According to r2SCAN+rVV10, Cl2 on the Ti-ended clean TiN(111) slab (coverage 1.08 per nm², reacted: split into 2 × Cl (on Ti), 1 Cl-Cl bond opened) (remark: the slab's magnetism is unchecked; the slab's magnetism is probably much exaggerated) has a ΔEc,nl on adsorption (nonlocal dispersion term) of -0.29 eV. According to r2SCAN+rVV10, AlMe2Cl adsorbed on fluorinated rutile SnO2(110), with 4.7 terminal F and 4.7 bridging F per nm² (coverage 0.78 per nm², reacted: its Al on 2 F, rearranged, and in the adsorbate 1 Al-C bond opened and 1 C-C bond formed) (remark: electrons probably enter the slab's conduction band, so it's sensitive to the cell and method) has a ΔEc,nl on adsorption (nonlocal dispersion term) of -0.29 eV.